Computed values

| crystal | system | method | remark | result |
|---|---|---|---|---|
| α-quartz silica | substitutional F impurity at the O site paired with a substitutional S impurity at the O site, total magnetic moment 1 μB for q = 0 and 0 μB for q = -1, metastable configuration at q = -1 | HISS | one charge is never the lowest (negative U); one vibration describes it poorly; such values missed their lab check | Huang Rhys factor (charge 0, from the geometry of charge -1) 130; effective phonon energy (charge 0, along the 0/-1 configuration coordinate) 20 meV; Huang Rhys factor (charge -1, from the geometry of charge 0) 58; effective phonon energy (charge -1, along the 0/-1 configuration coordinate) 26 meV; emission width at 0 K (electron capture at charge 0) 0.51 eV; emission width at 0 K (hole capture at charge -1) 0.65 eV |
| hydroxylated α-Al2O3(0001) surface with 15.3 bridging OH groups per nm² | band of the O-H stretch of weakly hydrogen-bonded OH bonded to two Al (one mode per cell) at the reacting site after the step O-H* + Hf(MeCp)2Me(OMe) → O-Hf(MeCp)2(OMe)* + CH4, 1.4 nm² supercell | rev-vdW-DF2 | the product may have lower forms | mean length of the stretching bonds 0.972 Å |